Computed values

We ran ωB97M-V//ωB97X-D3(BJ) on the reactant complex of the gas-phase reaction Ru(C2H5)Cp(CO)2 + HOSiH2OSiH2OH → Ru(OSiH2OSiH2OH)Cp(CO)2 + C2H6 (singlet; second reactant: a molecular model of a pair of neighbouring silanols; surface modeled: silica) (remark: not checked against measurements) and found that its enthalpy at 298 K relative to the separated reactants is -29.1 kJ/mol.
When the ZnHCl···Al(CH3)2Cl product complex formed by gas-phase ligand exchange between ZnCl2 and AlH(CH3)2 (S = 0) is calculated with PBE0-D3(BJ)//ωB97X-D3(BJ) (remark: not checked against measurements), the enthalpy at 298 K relative to the separated reactants is -172.1 kJ/mol.
We ran ωB97M-V//ωB97X-D3(BJ) on the reactant complex of the gas-phase reaction CH3C(O)OH + Si(CH3)(OSiH3)3 → CH4 + Si(OSiH3)3(OC(O)(CH3)) (singlet; second reactant: a molecular model of a methyl; surface modeled: a low-k organosilicate) (remark: not checked against measurements) and found that its enthalpy at 298 K relative to the separated reactants is -32.7 kJ/mol.
We ran PBE0-D3(BJ)//ωB97X-D3(BJ) on the product complex of the gas-phase ligand exchange Pt(MeCp)(CH3)3 + AlH3 → PtH(MeCp)(CH3)2 + AlH2(CH3) (singlet) (remark: not checked against measurements) and found that its enthalpy at 298 K relative to the separated reactants is -118.4 kJ/mol.
We ran ωB97M-V//ωB97X-D3(BJ) (ωB97X-V for some structures) on the WH(O)F3···AlH2F product complex formed by gas-phase ligand exchange between WOF4 and AlH3 (S = 0) (remark: not checked against measurements) and found that its enthalpy at 298 K relative to the separated reactants is -170.9 kJ/mol.
We ran ωB97M-V//ωB97X-D3(BJ) on the reactant complex of the gas-phase ligand exchange Al(C2H5)3 + SiH2Cl2 → Al(C2H5)2Cl + SiH2ClCH2CH3 (singlet) (remark: not checked against measurements) and found that its enthalpy at 298 K relative to the separated reactants is -27.6 kJ/mol.
We ran ωB97M-V//ωB97X-D3(BJ) on the reactant complex of the gas-phase ligand exchange Ni(CH2CHCH2)Cp + Al(CH3)3 → Ni(CH2CHCH2)(CH3) + Al(CH3)2Cp (S = 0) (remark: not checked against measurements) and found that its enthalpy at 298 K relative to the separated reactants is -30.5 kJ/mol.
When the reactant complex of the gas-phase reaction Al(CH3CH(CH3)O)(CH3)2 + Si(CH3)(OSiH3)3 → Al(CH3)3 + Si(OSiH3)3(OCH(CH3)2) (singlet; second reactant: a molecular model of a methyl; surface modeled: a low-k organosilicate) is calculated with PW6B95-D3(BJ)//ωB97X-D3(BJ) (remark: not checked against measurements), the enthalpy at 298 K relative to the separated reactants is -93.5 kJ/mol.